Crystal & Space group & Case & Method & Remark & Result & observed \\
\hline
zinc-blende-type Zn0.67Mg0.33O alloyed with Zr, with cation-site fractions of 2.08% Zr and 2.08% compensating vacancies & - & zero external stress, random alloy modelled by one Zn30Mg16ZrO48 SQS & DFT-LDA & not checked against measurements & a lattice parameter 4.510 angstrom & - \\
layered hexagonal phase of ZnO with a cadmium cation fraction of 8.33%, constrained to stay flat & - & ε_xx = ε_yy = -2% referred to the wurtzite phase's (0001) plane, one SQS realization, Zn44Cd4O48 & r²SCAN & not checked against measurements & a lattice parameter 3.202 angstrom; c-axis lattice constant 5.454 angstrom & - \\
Mg-substituted polar orthorhombic Hf0.75Zr0.25O2 with Mg on 6.25% of cation sites and 3.12% of the O sites vacant to compensate it & - & zero external stress, random alloy modelled by one Hf23Zr7Mg2O62 SQS & DFT-LDA & not checked against measurements & a lattice parameter 5.161 angstrom; b-axis length 4.991 angstrom; c-axis lattice constant 5.022 angstrom & - \\
zinc blende ZnO with In on 8.33% of the cation sites and compensating vacancies on 4.17% of the cation sites & - & stress-free, one quasi-random Zn42In4O48 cell & r2SCAN+rVV10 & not checked against measurements & a lattice parameter 4.554 angstrom & - \\
B3-type ZnS with Cd at 33.3% cation-site occupancy & - & zero external stress, random alloy modelled by one Zn32Cd16S48 SQS & GGA-PBEsol & not checked against measurements & a lattice parameter 5.508 angstrom & - \\
anion-site S-doped (4.17%) layered hexagonal ZnO, constrained flat & - & variable-cell relaxation to zero stress, Zn48O46S2 supercell & r²SCAN & not checked against measurements & a lattice parameter 3.433 angstrom; c-axis lattice constant 4.554 angstrom & - \\
wurtzite-structure GaN containing 25 at.% strontium and 25 at.% titanium relative to total cations & - & zero external stress, random alloy modelled by one Ga24Sr12Ti12N48 SQS & r2SCAN+rVV10 & not checked against measurements & a lattice parameter 3.412 angstrom; c-axis lattice constant 5.347 angstrom & - \\
rock-salt MgO with 1 B in place of Mg and 1 N in place of O in a 16 f.u. cell & - & lowest-energy config. found, stress = 0, SG Cm, pseudocubic a ≤ b ≤ c & DFT-LDA & not checked against measurements & unit cell parameter a 4.164 angstrom; cell length b 4.179 angstrom; c lattice parameter 4.179 angstrom; V/Z 18.18 Å3; maximum deviation of the cell angles from 90° 0.6 deg & - \\
polar orthorhombic (Pca21) HfO2 with Tm on 6.25% of the cation sites and compensating vacancies on 1.56% of the O sites & - & stress-free, one quasi-random Hf30Tm2O63 cell & r2SCAN+rVV10 & not checked against measurements & a lattice parameter 5.242 angstrom; b-axis length 5.031 angstrom; c-axis lattice constant 5.070 angstrom & - \\
cubic CdSe & F-43m, no. 216 & - & RPBE & - & unit-cell parameter a 6.284 angstrom & a = 6.07 Å (cubic) \\
SrTiO3–CaTiO3 perovskite superlattice with (110) orientation & - & 1 and 3 cation planes in turn, stress-free, space group Pcc2, pseudocubic axes a ≤ b & DFT-LDA & not checked against measurements & unit cell parameter a 3.784 angstrom; cell length b 3.784 angstrom; c lattice parameter 3.826 angstrom; V/Z 54.79 Å3; average cation–anion–cation bond angle between linked octahedra 156.5 deg; maximum deviation of the cell angles from 90° 0.1 deg & - \\
Lu-substituted polar orthorhombic HfO2 with Lu on 6.25% of cation sites and 1.56% of the O sites vacant to compensate it & - & (111) film, +2% biaxial strain, one Hf30Lu2O63 SQS & GGA-PBEsol & not checked against measurements & a lattice parameter 5.278 angstrom; b-axis length 5.070 angstrom; c-axis lattice constant 5.101 angstrom & - \\
rock salt ZnO with Y on 4.17% of the cation sites and compensating vacancies on 2.08% of the cation sites & - & stress-free, one quasi-random Zn45Y2O48 cell & DFT-LDA & not checked against measurements & a lattice parameter 4.238 angstrom & - \\
polar orthorhombic Pca21 phase of HfO2 with selenium on 6.25% of the anion sites & - & variable-cell relaxation to zero stress, Hf32O60Se4 supercell & HSE & not checked against measurements & a lattice parameter 5.311 angstrom; b-axis length 5.138 angstrom; c-axis lattice constant 5.129 angstrom & - \\
cubic rocksalt (B1) Al0.75Sc0.25N with calcium and titanium substituting 8.33% and 8.33% of the cations, respectively & - & zero external stress, random alloy modelled by one Al28Sc12Ti4Ca4N48 SQS & r2SCAN+rVV10 & not checked against measurements & a lattice parameter 4.269 angstrom & - \\
B1-phase Zn0.67Mg0.33O with La occupying 8.33% of the cation sites and 4.17% of the cation sites vacant for charge compensation & - & zero external stress, random alloy modelled by one Zn26Mg16La4O48 SQS & DFT-LDA & not checked against measurements & a lattice parameter 4.303 angstrom & - \\
polar Pca2₁ HfO2 with cation-site fractions of 12.5% Al and 6.25% W & - & zero external stress, random alloy modelled by one Hf26Al4W2O64 SQS & r2SCAN+rVV10 & not checked against measurements & a lattice parameter 5.257 angstrom; b-axis length 4.966 angstrom; c-axis lattice constant 5.013 angstrom & - \\
layered hexagonal phase of BeO with a zinc cation fraction of 4.17%, constrained to stay flat & - & zero external stress, random alloy modelled by one Be46Zn2O48 SQS & r2SCAN+rVV10 & not checked against measurements & a lattice parameter 2.711 angstrom; c-axis lattice constant 5.161 angstrom & - \\
perovskite SrZrO3 with 1 Sr replaced by Mg in a supercell of 8 formula units & - & stress-free, space group Pm, pseudocubic axes a ≤ b ≤ c & DFT-LDA & not checked against measurements & unit cell parameter a 4.038 angstrom; cell length b 4.043 angstrom; c lattice parameter 4.049 angstrom; V/Z 66.08 Å3; average cation–anion–cation bond angle between linked octahedra 152.2 deg; maximum deviation of the cell angles from 90° 1.0 deg & - \\
perovskite-phase KTaO3 & - & (110) film at +2% biaxial strain, space group Cmm2, pseudocubic axes a ≤ b & GGA-PBEsol & not checked against measurements & unit cell parameter a 3.999 angstrom; cell length b 4.000 angstrom; c lattice parameter 4.066 angstrom; V/Z 65.01 Å3; average cation–anion–cation bond angle between linked octahedra 176.0 deg; maximum deviation of the cell angles from 90° 1.9 deg & - \\
layered hexagonal (held flat) GaN with Gd on 33.3% of the cation sites & - & clamped to the wurtzite phase's (0001) plane at +2% biaxial strain, one quasi-random Ga32Gd16N48 cell & GGA-PBEsol & not checked against measurements & a lattice parameter 3.473 angstrom; c-axis lattice constant 5.051 angstrom & - \\
polar Pca2₁ ZrO2 with cation-site fractions of 3.12% Ba and 3.12% W & - & zero external stress, random alloy modelled by one Zr30BaWO64 SQS & r²SCAN & not checked against measurements & a lattice parameter 5.318 angstrom; b-axis length 5.097 angstrom; c-axis lattice constant 5.126 angstrom & - \\
cubic rocksalt (B1) AlN with calcium and tin substituting 16.7% and 16.7% of the cations, respectively & - & zero external stress, random alloy modelled by one Al32Ca8Sn8N48 SQS & DFT-LDA & not checked against measurements & a lattice parameter 4.271 angstrom & - \\
SrZrO3–BaZrO3 perovskite superlattice with (111) orientation & - & period of 2 + 2 cation planes, relaxed to zero stress, P-1, pseudocubic frame with a ≤ b ≤ c & GGA-PBEsol & not checked against measurements; its symmetry isn't settled & unit cell parameter a 4.119 angstrom; cell length b 4.144 angstrom; c lattice parameter 4.145 angstrom; V/Z 70.76 Å3; average cation–anion–cation bond angle between linked octahedra 162.6 deg; maximum deviation of the cell angles from 90° 0.2 deg & - \\